DFT results

We ran r2SCAN on InCr3S5 (space group C2/m) and found that its m*h,a is 2.0 m₀, its hole mass along the b-axis is 5.6 m₀ and its out-of-plane hole effective mass (⊥ ab) is 10 m₀.
We ran r2SCAN+rVV10 on Cs6Dy21S34Cl (space group C2/m) and found that its hole mass along the b-axis is 1.5 m₀, its out-of-plane hole effective mass (⊥ ab) is 2.6 m₀ and its m*h,a is 32 m₀.
When SnGe3Br8 (space group R-3m) is calculated with r2SCAN+rVV10, the mh* (ab plane) is 2.0 m₀ and the hole mass parallel to the c-axis is 3.7 m₀.
We ran r2SCAN on Na2Sc2NpS6 (space group C2/m) and found that its m*h,a is 3.9 m₀ and its hole mass along the b-axis is 14 m₀.
We ran r2SCAN+rVV10 on Cd2GeSe4 (space group I-42m) and found that its mh* (ab plane) is 1.4 m₀ and its hole mass parallel to the c-axis is 0.77 m₀.
We ran r2SCAN on La9InGe3S21 (space group R3) and found that its mh* (ab plane) is 5.4 m₀ and its hole mass parallel to the c-axis is 5.2 m₀.
When CsRb2Ga9 (space group I-4m2) is calculated with r2SCAN, the mh* (ab plane) is 0.17 m₀ and the hole mass parallel to the c-axis is 1.0 m₀.
We ran r2SCAN on Rb2Pb3O6 (space group C2/m) and found that its effective hole mass along a direction tilted 4° from the normal to the b–c plane is 5.3 m₀, its hole mass along the b-axis is 9.3 m₀ and its mh* (4° from c) is 22 m₀.
When Li3Ni4SbO8 (space group C2/m) is calculated with r2SCAN+U, the hole mass along the b-axis is 1.0 m₀, the hole band mass in a direction inclined at 10° to [100] is 2.4 m₀ and the hole mass 10° off the ab-plane normal is 4.5 m₀.
We ran r2SCAN on magnesium selenate (space group I-4) and found that its mh* (ab plane) is 50 m₀.
When MgBr6 (space group P-1) is calculated with r2SCAN+rVV10, the hole mass 13° off [1−10] is 2.2 m₀, the hole mass 23° off [101] is 4.5 m₀ and the hole mass 28° off [11−1] is 7.4 m₀.
We ran r2SCAN on KGaH2 (space group Pnma) and found that its hole mass along the b-axis is 0.10 m₀, its hole mass parallel to the c-axis is 13 m₀ and its m*h,a is 16 m₀.
When Tl2Cu2NpS4 (space group C2/m) is calculated with r2SCAN, the hole mass along the b-axis is 0.51 m₀, the m*h,a is 2.1 m₀ and the out-of-plane hole effective mass (⊥ ab) is 25 m₀.
We ran r2SCAN on YCuZnAs2 (space group P3m1) and found that its mh* (ab plane) is 0.16 m₀ and its hole mass parallel to the c-axis is 0.48 m₀.
We ran r2SCAN on RbK2H3 (space group Immm) and found that its hole mass along the b-axis is 1.6 m₀, its hole mass parallel to the c-axis is 1.6 m₀ and its m*h,a is 1.7 m₀.
We ran r2SCAN on Li2MgPd3O8 (space group R-3m) and found that its mh* (ab plane) is 4.8 m₀ and its hole mass parallel to the c-axis is 3.2 m₀.
When Cs2PtBrCl5 (space group I4mm) is calculated with r2SCAN+rVV10, the mh* (ab plane) is 4.8 m₀ and the hole mass parallel to the c-axis is 4.2 m₀.
When C12H10Cl2N2 (space group P-1) is calculated with r2SCAN+rVV10, the effective hole mass along a direction tilted 12° from the normal to the b–c plane is 2.7 m₀, the hole mass mh at 9° off the b-axis is 8.6 m₀ and the hole mass 5° off the ab-plane normal is 23 m₀.
We ran r2SCAN+rVV10 on FrKH2 (space group R-3m) and found that its mh* (ab plane) is 1.2 m₀ and its hole mass parallel to the c-axis is 0.42 m₀.
We ran r2SCAN+U on V2F7 (space group C2/c) and found that its hole mass 19° off the ab-plane normal is 17 m₀ and its hole band mass in a direction inclined at 19° to [100] is 28 m₀.
We ran r2SCAN+rVV10 on C10H16O2 (space group Cc) and found that its hole mass along the b-axis is 9.2 m₀, its effective hole mass along a direction tilted 3° from the normal to the b–c plane is 11 m₀ and its mh* (3° from c) is 38 m₀.
When RbAgLa2Br8 (space group P2/m) is calculated with r2SCAN+rVV10, the hole mass 3° off [101] is 0.74 m₀ and the hole mass 3° off [10−1] is 18 m₀.
When Cu2CdSnTe4 (space group I-42m) is calculated with r2SCAN+rVV10, the mh* (ab plane) is 0.54 m₀ and the hole mass parallel to the c-axis is 0.52 m₀.
When Y2MnHfO6 (space group P21/c) is calculated with r2SCAN+U, the hole band mass in a direction inclined at 2° to [100] is 6.0 m₀.